Relaxed structures from a DFT study of Si on Ga's site at the Ga core of the Frank partial of vacancy type in GaAs (F-43m)

They can include metastable forms and reference structures, such as a clean host or a free molecule. Learned potentials proposed many of the starting structures, and made any amorphous part.

The defect in the dipole's cell (As308Ga307Si, charge -1), relaxed in r2SCAN:
616
Lattice="21.3215 -21.2769 -1.8854 20.0624 21.2769 1.9412 0 0 16.0337" pbc="T T T"
As 23.969 -11.872 0.05
Ga 26.288 -11.033 0.027
As 26.293 -8.579 0.027
Ga 21.692 -7.759 0.048
Ga 28.543 -7.61 0.002
Ga 7.862 -6.639 0.048
As 21.691 -5.318 0.042
As 28.529 -5.211 0.001
Ga 23.987 -4.54 0.02
As 7.912 -4.169 0.036
Ga 30.553 -3.838 0.039
Ga 10.275 -3.616 -0.03
Ga 3.352 -2.956 0.036
As 24.01 -2.111 -0.014
Ga 26.284 -1.297 -0.037
As 3.495 -0.47 0.047
As 19.104 -18.344 0.098
Ga 21.489 -17.579 0.099
As 21.581 -15.116 0.076
Ga 23.938 -14.334 0.062
Ga 16.934 -14.112 0.083
As 16.992 -11.645 0.074
Ga 19.339 -10.955 0.066
Ga 12.424 -10.405 0.081
As 19.37 -8.506 0.061
As 12.44 -7.95 0.092
Ga 14.808 -7.392 0.059
As 33.056 -7.433 0.062
Ga 35.27 -6.263 0.063
As 14.838 -4.962 0.059
Ga 17.183 -4.331 0.063
As 35.278 -3.74 0.068
Ga 37.634 -2.856 0.069
As 17.216 -1.913 0.083
Ga 29.476 -1.701 0.116
Ga 19.523 -1.173 0.057
Ga 12.701 -0.596 0.092
As 37.707 -0.359 0.06
Ga 14.956 2.109 0.214
As 12.599 1.735 0.868
Ga 9.473 7.575 1.791
As 27.619 -1.965 1.882
As 7.359 6.189 1.941
As 14.099 7.643 1.924
As 9.534 10.033 1.881
Ga 11.683 11.351 1.929
Ga 27.458 -14.281 2.037
As 27.474 -11.779 2.04
Ga 29.688 -10.611 2.019
As 22.838 -8.588 2.049
As 29.766 -8.148 2.03
Ga 25.148 -7.763 2.032
As 25.137 -5.319 2.019
Ga 20.6 -4.455 2.05
Ga 27.388 -4.375 1.969
As 4.504 -3.835 2.038
Ga 6.891 -3.165 2.038
As 20.651 -2.018 2.044
Ga 22.949 -1.252 2.009
As 7.17 -0.65 2.025
Ga 4.811 0.32 2.025
As 22.983 1.178 2.03
Ga 25.298 1.95 2.001
As 4.967 2.822 2.014
As 32.135 3.425 2.049
Ga 7.373 3.613 2.02
Ga 34.519 4.007 2.04
As 25.297 4.358 2.014
As 18.539 4.52 2.044
Ga 27.647 4.91 2.026
Ga 20.828 5.299 2.026
As 34.639 6.501 2.021
As 27.723 7.348 2.011
As 20.846 7.739 1.995
Ga 30.097 7.867 2.007
Ga 23.161 8.475 2
Ga 16.341 8.578 1.965
As 30.118 10.323 2.001
As 23.187 10.92 1.987
As 16.311 11.02 1.955
Ga 25.527 11.6 1.994
Ga 18.615 11.862 1.969
As 25.561 14.05 1.983
As 18.639 14.318 1.963
Ga 20.977 15.102 1.973
As 21.045 17.563 1.967
As 22.678 -18.405 2.108
Ga 17.935 -17.493 2.101
As 25.117 -15.143 2.069
As 18.061 -15.012 2.087
Ga 20.421 -14.276 2.081
As 20.478 -11.814 2.069
As 13.544 -11.333 2.075
Ga 22.814 -11.042 2.056
Ga 15.897 -10.715 2.076
As 15.918 -8.265 2.075
As 8.955 -7.567 2.06
Ga 18.266 -7.623 2.066
Ga 11.304 -6.964 2.067
Ga 31.878 -6.731 2.072
As 18.286 -5.188 2.067
As 11.319 -4.48 2.071
As 31.843 -4.205 2.093
Ga 13.728 -4.115 2.067
Ga 34.041 -2.942 2.064
As 13.698 -1.72 2.076
Ga 16.076 -1.079 2.083
As 34.069 -0.321 2.06
Ga 38.947 0.451 2.061
Ga 31.843 0.913 2.055
As 16.255 1.311 2.092
Ga 18.523 2.089 2.059
Ga 13.997 5.251 2.126
As 11.57 4.744 2.536
As 12.743 1.498 3.385
As 10.85 6.881 3.664
Ga 26.359 -1.238 3.878
Ga 12.902 8.269 3.903
As 12.9 10.698 3.922
Ga 26.283 -11.016 4.044
As 26.299 -8.554 4.041
As 12.445 -7.935 4.048
Ga 28.535 -7.531 4.02
As 33.087 -7.494 4.034
As 28.518 -5.124 3.992
Ga 24.012 -4.524 4.022
Ga 3.352 -2.959 4.034
As 24.085 -2.093 3.992
As 3.5 -0.474 4.005
Ga 1.16 0.397 4.002
As 26.387 1.142 4.015
Ga 21.867 2.01 4.041
Ga 15.041 2.107 4.027
As 8.551 2.616 4.048
As 35.619 3.042 4.045
Ga 3.746 3.656 4
As 28.744 4.093 4.05
As 21.917 4.447 4.036
Ga 31.122 4.504 4.034
Ga 24.227 5.18 4.042
Ga 17.433 5.342 4.045
As 31.205 6.955 4.017
Ga 33.573 7.483 4.024
As 24.273 7.614 4.004
As 17.441 7.775 3.99
Ga 26.612 8.268 3.992
Ga 19.737 8.583 4.001
As 26.64 10.704 3.992
As 19.75 11.031 3.981
Ga 29.013 11.249 4.005
Ga 15.134 11.767 3.957
Ga 22.076 11.794 3.989
As 15.152 14.244 3.951
As 22.12 14.251 3.979
Ga 24.472 14.967 3.989
Ga 17.467 15.126 3.963
As 17.504 17.595 3.959
Ga 19.87 18.398 3.965
As 19.967 20.876 3.956
As 19.106 -18.343 4.111
Ga 21.492 -17.58 4.113
As 21.582 -15.115 4.089
Ga 23.939 -14.332 4.077
Ga 16.958 -14.087 4.089
As 23.967 -11.866 4.063
As 17.009 -11.626 4.079
Ga 19.353 -10.94 4.074
Ga 12.434 -10.39 4.065
As 19.384 -8.492 4.068
Ga 21.707 -7.746 4.054
Ga 14.811 -7.368 4.086
Ga 7.855 -6.637 4.064
Ga 35.276 -6.271 4.065
As 21.712 -5.304 4.05
As 14.835 -4.932 4.094
Ga 17.187 -4.325 4.075
As 7.896 -4.163 4.067
Ga 30.548 -3.757 4.125
As 35.282 -3.742 4.059
Ga 37.635 -2.854 4.073
As 17.245 -1.907 4.067
Ga 19.562 -1.17 4.056
Ga 12.701 -0.787 4.134
As 37.708 -0.357 4.064
As 30.527 0.441 4.124
Ga 35.352 0.503 4.066
As 19.564 1.261 4.088
As 15.171 4.499 4.088
Ga 10.264 -3.641 4.178
Ga 8.243 0.114 4.15
Ga 11.026 3.091 4.25
As 10.346 -1.222 4.817
Ga 28.597 1.795 4.805
Si 29.896 -1.648 5.066
Ga 9.557 7.336 5.789
As 9.595 9.882 5.837
As 27.586 -1.963 5.865
As 7.346 6.153 5.903
As 13.995 7.519 5.939
Ga 11.693 11.297 5.918
Ga 27.493 -14.301 6.05
As 27.489 -11.794 6.037
Ga 29.711 -10.648 5.961
As 29.769 -8.174 6.006
Ga 25.149 -7.754 6.044
As 25.135 -5.308 6.037
Ga 27.395 -4.399 5.996
As 4.467 -3.85 6.047
Ga 23.016 -1.268 6.04
Ga 4.662 0.341 6.035
As 22.951 1.161 6.043
Ga 25.236 1.89 6.027
As 4.949 2.824 6.003
As 32.191 3.527 6.031
Ga 7.373 3.605 6.02
Ga 34.564 4.062 6.043
As 25.349 4.326 6.026
Ga 27.679 5.046 6.028
Ga 20.812 5.287 6.04
As 34.667 6.541 6.034
As 27.712 7.447 6.016
As 20.859 7.73 6
Ga 30.104 7.886 6.024
Ga 16.251 8.512 5.982
Ga 23.172 8.474 6.006
As 30.129 10.339 6.014
As 23.189 10.918 5.994
As 16.285 10.975 5.967
Ga 25.532 11.581 6.002
Ga 18.592 11.841 5.98
As 25.56 14.036 5.996
As 18.628 14.304 5.971
Ga 20.968 15.095 5.979
As 21.042 17.558 5.97
As 22.69 -18.404 6.12
Ga 17.934 -17.488 6.111
As 25.136 -15.142 6.078
As 18.062 -15.005 6.096
Ga 20.421 -14.272 6.091
As 20.48 -11.808 6.079
As 13.539 -11.305 6.084
Ga 22.814 -11.035 6.068
Ga 15.901 -10.721 6.083
As 22.841 -8.579 6.06
As 15.926 -8.277 6.078
As 8.969 -7.573 6.066
Ga 18.272 -7.621 6.074
Ga 11.354 -7.091 6.08
Ga 31.928 -6.854 6.05
As 18.295 -5.187 6.074
As 11.406 -4.663 6.085
Ga 20.611 -4.454 6.059
As 31.921 -4.396 6.076
Ga 13.742 -4.011 6.1
Ga 6.832 -3.166 6.068
Ga 34.048 -3.002 6.068
As 20.687 -2.022 6.06
As 13.85 -1.567 6.14
Ga 16.201 -1.035 6.084
As 6.92 -0.635 6.087
As 34.102 -0.333 6.064
Ga 38.958 0.451 6.068
Ga 31.974 1.04 6.054
As 16.057 1.367 6.132
Ga 18.392 2.105 6.075
As 18.51 4.532 6.069
Ga 13.899 5.072 6.073
As 12.105 3.433 6.385
As 10.376 -1.187 7.343
Ga 28.623 1.819 7.278
Ga 30.295 -1.631 7.407
As 10.704 6.865 7.844
Ga 12.834 8.198 7.937
As 12.876 10.656 7.937
Ga 26.295 -11.015 8.045
As 26.305 -8.554 8.046
Ga 28.548 -7.543 8.024
As 28.507 -5.121 8.035
Ga 10.274 -3.617 7.987
As 24.204 -2.083 8.032
Ga 26.534 -1.228 8.044
Ga 8.329 0.211 7.965
Ga 1.159 0.399 8.041
As 26.412 1.151 8.032
As 19.572 1.255 8.046
Ga 21.873 2.009 8.049
As 8.582 2.825 8.047
Ga 3.766 3.658 8.009
As 28.754 4.119 8.017
As 21.926 4.445 8.037
Ga 31.139 4.508 8.043
Ga 24.234 5.178 8.013
As 31.213 6.962 8.034
Ga 33.576 7.507 8.034
As 24.272 7.612 8.015
As 17.448 7.776 7.983
Ga 26.611 8.264 8.038
Ga 19.742 8.58 7.993
As 26.638 10.7 8.017
As 19.75 11.028 7.985
Ga 29.008 11.248 8.017
Ga 15.11 11.752 7.962
Ga 22.074 11.789 7.994
As 15.143 14.238 7.96
As 22.11 14.245 7.986
Ga 24.459 14.956 7.993
Ga 17.461 15.125 7.971
As 17.504 17.597 7.965
Ga 19.875 18.401 7.972
As 19.994 20.88 7.963
As 19.106 -18.341 8.117
Ga 21.491 -17.576 8.117
As 21.585 -15.112 8.094
Ga 23.942 -14.327 8.079
Ga 16.952 -14.091 8.1
As 23.975 -11.862 8.067
As 17.006 -11.627 8.091
Ga 19.352 -10.939 8.083
Ga 12.428 -10.4 8.101
As 19.387 -8.489 8.078
As 12.444 -7.945 8.11
Ga 21.711 -7.74 8.067
As 33.089 -7.494 8.074
Ga 14.813 -7.387 8.077
Ga 7.862 -6.641 8.066
Ga 35.276 -6.274 8.08
As 21.724 -5.294 8.062
As 14.845 -4.956 8.077
Ga 24.028 -4.512 8.053
Ga 17.192 -4.327 8.079
As 7.911 -4.17 8.053
Ga 30.605 -3.876 8.113
As 35.286 -3.743 8.081
Ga 3.351 -2.956 8.053
Ga 37.638 -2.853 8.083
As 17.247 -1.909 8.097
Ga 19.565 -1.177 8.069
Ga 12.696 -0.595 8.107
As 3.495 -0.47 8.064
As 37.71 -0.355 8.075
Ga 35.354 0.508 8.064
As 30.629 0.614 8.074
As 35.618 3.049 8.05
As 15.111 4.517 8.116
Ga 17.388 5.346 8.077
Ga 14.954 2.114 8.229
Ga 10.728 4.361 8.16
As 12.597 1.736 8.882
Ga 9.472 7.575 9.804
As 14.094 7.65 9.943
As 9.532 10.03 9.892
Ga 11.699 11.309 9.945
Ga 29.686 -10.608 10.028
As 29.757 -8.147 10.044
Ga 23.021 -1.258 10.028
As 7.169 -0.65 10.042
Ga 4.81 0.32 10.042
As 4.966 2.822 10.031
Ga 7.373 3.613 10.036
As 25.308 4.348 10.037
Ga 27.654 4.915 10.04
Ga 20.827 5.3 10.037
As 7.358 6.189 9.957
As 34.659 6.531 10.039
As 27.725 7.353 10.027
As 20.846 7.74 10.009
Ga 30.1 7.871 10.039
Ga 23.161 8.475 10.013
Ga 16.338 8.579 9.981
As 30.121 10.327 10.025
As 23.187 10.92 10.002
As 16.308 11.021 9.971
Ga 25.527 11.6 10.011
Ga 18.613 11.863 9.985
As 25.561 14.049 10
As 18.637 14.319 9.979
Ga 20.976 15.103 9.988
As 21.044 17.563 9.982
As 22.678 -18.405 10.126
Ga 17.935 -17.492 10.121
As 25.118 -15.143 10.086
As 18.062 -15.012 10.104
Ga 20.422 -14.275 10.099
Ga 27.459 -14.28 10.052
As 20.479 -11.812 10.087
As 27.474 -11.778 10.056
As 13.544 -11.336 10.094
Ga 22.815 -11.04 10.073
Ga 15.896 -10.715 10.095
As 22.841 -8.584 10.069
As 15.921 -8.265 10.092
Ga 25.15 -7.759 10.055
As 8.955 -7.567 10.078
Ga 18.269 -7.62 10.083
Ga 11.304 -6.964 10.085
Ga 31.909 -6.809 10.077
As 25.143 -5.314 10.06
As 18.295 -5.184 10.082
As 11.319 -4.48 10.088
Ga 20.611 -4.45 10.067
Ga 27.396 -4.37 10.073
As 31.912 -4.316 10.105
Ga 13.728 -4.115 10.081
As 4.502 -3.835 10.055
Ga 6.89 -3.164 10.054
Ga 34.057 -2.957 10.083
As 20.7 -2.015 10.055
As 27.658 -1.959 10.134
As 13.697 -1.72 10.085
Ga 16.074 -1.077 10.084
As 34.08 -0.311 10.075
Ga 38.95 0.454 10.076
Ga 31.918 1.031 10.099
As 22.995 1.173 10.051
As 16.253 1.314 10.103
Ga 25.311 1.936 10.057
Ga 18.522 2.091 10.068
As 32.174 3.51 10.068
Ga 34.554 4.047 10.055
As 18.537 4.521 10.056
Ga 13.994 5.257 10.143
As 11.569 4.746 10.553
As 12.742 1.498 11.399
As 10.848 6.883 11.68
Ga 29.526 -1.701 11.885
Ga 12.903 8.266 11.931
Ga 28.52 -7.575 12.049
Ga 19.545 -1.168 12.041
As 3.5 -0.475 12.022
Ga 1.16 0.398 12.019
Ga 15.039 2.109 12.04
Ga 3.746 3.656 12.017
As 21.914 4.449 12.046
As 31.205 6.938 12.049
Ga 33.57 7.479 12.046
As 24.271 7.618 12.018
As 17.439 7.776 12.005
Ga 26.611 8.268 12.01
Ga 19.735 8.583 12.015
As 12.901 10.693 11.957
As 26.64 10.704 12.009
As 19.748 11.032 11.996
Ga 29.013 11.249 12.027
Ga 15.135 11.764 11.977
Ga 22.074 11.794 12.003
As 15.154 14.242 11.971
As 22.118 14.252 11.995
Ga 24.471 14.967 12.005
Ga 17.468 15.126 11.982
As 17.505 17.596 11.975
Ga 19.871 18.398 11.982
As 19.969 20.876 11.972
As 19.104 -18.345 12.129
Ga 21.49 -17.582 12.131
As 21.579 -15.119 12.106
Ga 23.935 -14.337 12.094
Ga 16.936 -14.112 12.105
As 23.962 -11.874 12.081
As 16.995 -11.646 12.096
Ga 19.342 -10.953 12.091
Ga 26.276 -11.031 12.063
Ga 12.431 -10.396 12.083
As 26.285 -8.574 12.062
As 19.374 -8.504 12.086
As 12.443 -7.94 12.065
Ga 21.697 -7.757 12.075
As 33.086 -7.486 12.081
Ga 14.807 -7.373 12.102
Ga 7.854 -6.635 12.081
Ga 35.28 -6.272 12.085
As 21.7 -5.315 12.073
As 28.516 -5.186 12.058
As 14.831 -4.936 12.108
Ga 23.999 -4.539 12.065
Ga 17.183 -4.327 12.086
As 7.895 -4.162 12.083
Ga 30.566 -3.852 12.087
As 35.291 -3.744 12.084
Ga 3.351 -2.959 12.051
Ga 37.642 -2.855 12.092
As 24.037 -2.11 12.077
As 17.232 -1.909 12.065
Ga 26.31 -1.287 12.059
Ga 12.701 -0.787 12.146
As 37.715 -0.357 12.082
As 30.537 0.489 12.058
Ga 35.363 0.506 12.068
As 26.381 1.111 12.07
As 19.556 1.262 12.096
Ga 21.858 2.014 12.052
As 8.552 2.616 12.064
As 35.618 3.044 12.062
As 28.732 4.096 12.067
As 15.169 4.502 12.104
Ga 31.117 4.48 12.08
Ga 24.224 5.186 12.053
Ga 17.432 5.343 12.06
Ga 10.263 -3.641 12.194
Ga 8.243 0.115 12.167
Ga 11.027 3.092 12.267
As 10.346 -1.222 12.832
Ga 28.599 1.797 12.818
Ga 9.556 7.335 13.803
As 9.596 9.881 13.846
As 7.346 6.152 13.919
Ga 29.72 -10.665 13.976
As 29.781 -8.194 14.021
As 27.735 -1.938 14.038
Ga 22.887 -1.259 14.046
Ga 25.213 1.905 14.047
As 4.95 2.824 14.02
Ga 7.373 3.605 14.036
As 25.332 4.335 14.041
Ga 27.664 5.044 14.045
As 27.707 7.445 14.035
As 13.996 7.518 13.966
As 20.858 7.732 14.015
Ga 30.101 7.875 14.047
Ga 16.252 8.51 14.002
Ga 23.169 8.479 14.019
As 30.127 10.331 14.034
As 23.187 10.921 14.009
As 16.285 10.974 13.987
Ga 11.692 11.301 13.955
Ga 25.531 11.581 14.019
Ga 18.592 11.84 13.998
As 25.56 14.036 14.012
As 18.628 14.303 13.99
Ga 20.969 15.094 13.996
As 21.042 17.558 13.987
As 22.69 -18.406 14.137
Ga 17.926 -17.494 14.129
As 25.136 -15.146 14.095
As 18.054 -15.014 14.113
Ga 20.414 -14.278 14.107
Ga 27.493 -14.305 14.066
As 20.474 -11.815 14.096
As 27.49 -11.801 14.053
As 13.527 -11.326 14.1
Ga 22.809 -11.04 14.084
Ga 15.888 -10.738 14.099
As 22.838 -8.584 14.079
As 15.914 -8.293 14.094
Ga 25.148 -7.751 14.065
As 8.968 -7.572 14.082
Ga 18.258 -7.634 14.09
Ga 11.353 -7.092 14.096
Ga 31.897 -6.777 14.067
As 25.153 -5.305 14.062
As 18.274 -5.201 14.089
As 11.404 -4.664 14.101
Ga 20.586 -4.465 14.073
Ga 27.417 -4.359 14.054
As 31.895 -4.271 14.086
Ga 13.74 -4.012 14.115
As 4.467 -3.85 14.064
Ga 6.833 -3.165 14.085
Ga 34.072 -2.962 14.086
As 20.594 -2.03 14.068
Ga 16.196 -1.036 14.091
As 6.92 -0.634 14.104
As 34.124 -0.348 14.078
Ga 4.663 0.341 14.052
Ga 38.959 0.449 14.088
Ga 31.914 0.839 14.073
As 22.926 1.169 14.056
As 16.053 1.366 14.145
Ga 18.387 2.105 14.088
As 32.145 3.391 14.062
Ga 34.514 4.01 14.063
As 18.509 4.532 14.082
Ga 13.901 5.07 14.094
Ga 20.81 5.288 14.053
As 34.642 6.501 14.051
As 13.847 -1.568 14.152
As 12.104 3.434 14.403
Ga 28.583 1.796 15.296
As 10.379 -1.186 15.359
As 10.701 6.868 15.862
Ga 8.331 0.211 15.982
As 26.364 1.103 16.026
Ga 3.767 3.655 16.026
As 28.719 4.096 16.033
Ga 24.224 5.191 16.027
As 31.201 6.913 16.047
Ga 33.558 7.481 16.049
As 24.266 7.622 16.03
As 17.451 7.774 16.001
Ga 12.831 8.202 15.963
Ga 19.744 8.579 16.011
As 12.873 10.663 15.971
As 26.636 10.7 16.034
As 19.751 11.027 16.002
Ga 29.006 11.249 16.032
Ga 15.111 11.753 15.982
Ga 22.074 11.789 16.012
As 15.143 14.238 15.982
As 22.111 14.244 16.004
Ga 24.459 14.956 16.01
Ga 17.462 15.124 15.991
As 17.505 17.596 15.986
Ga 19.877 18.4 15.991
As 19.994 20.879 15.981
Ga 1.159 0.398 16.059
As 30.511 0.477 16.069
Ga 35.351 0.503 16.09
As 19.559 1.258 16.064
Ga 21.858 2.016 16.064
As 8.583 2.826 16.064
As 35.608 3.036 16.069
Ga 31.11 4.443 16.056
As 15.116 4.511 16.135
As 21.919 4.451 16.054
Ga 17.391 5.343 16.095
Ga 26.608 8.263 16.055
Ga 10.728 4.363 16.177
